r2SCAN+U gives MnRhZrO5 in P21/c a formation enthalpy of -2.3 eV atom⁻¹.

r2SCAN+U gives SrY2NiO5 in P21/c, monoclinic a formation enthalpy of -3.1 eV atom⁻¹.

DFT (r2SCAN) predicts that hexagonal YGaO3 in P63cm, hexagonal has a formation enthalpy of -3.0 eV atom⁻¹.

DFT (r2SCAN) predicts that Sc3GaN4 in P-43m has a formation enthalpy of -1.5 eV atom⁻¹.

r2SCAN+rVV10 gives Cr2Mo2Te5 in P-1, triclinic a formation enthalpy of -0.3 eV atom⁻¹.

DFT (r2SCAN) predicts that Tc2O3 in R-3c (no spin) has a formation enthalpy of -1.3 eV atom⁻¹.

DFT (r2SCAN) gives NiNb2N4 in Fd-3m a formation enthalpy of -0.6 eV atom⁻¹.

r2SCAN+rVV10 predicts that GeV2O7 in Pnma, orthorhombic has a formation enthalpy of -2.3 eV atom⁻¹.

DFT (r2SCAN) gives La2HfO5 in C2/c, monoclinic a formation enthalpy of -3.8 eV atom⁻¹.

r2SCAN+rVV10 predicts that YSn2TaN4 in P3m1, trigonal has a formation enthalpy of -0.8 eV atom⁻¹.

DFT (r2SCAN) gives RbK3(SeS)(CO3) in P3m1, trigonal a formation enthalpy of -1.5 eV atom⁻¹.

DFT (r2SCAN) gives LiPN2 in Pca21, orthorhombic a formation enthalpy of -1.0 eV atom⁻¹.

r2SCAN+rVV10 predicts that Ag2TaNbTe5 in P-1, triclinic has a formation enthalpy of -0.3 eV atom⁻¹.

DFT (r2SCAN) gives ZrTaMn4 in R3m, rhombohedral a formation enthalpy of -0.1 eV atom⁻¹.

r2SCAN+U predicts that NiGe2O5 in P-1, triclinic has a formation enthalpy of -1.7 eV atom⁻¹.

r2SCAN+rVV10 predicts that MgRu3Sb3 in P-6m2, hexagonal has a formation enthalpy of 0.1 eV atom⁻¹.